DFT results

Formula; Space group; Method; Remark; Enthalpy of mixing ΔH_mix from the P21/m end members Sb4S3Se3 and Sb4S3Te3 [meV atom⁻¹]
Sb8S6TeSe5; Pm; DFT (r2SCAN); doubtful: it includes the strain energy of another functional's geometry; 3.461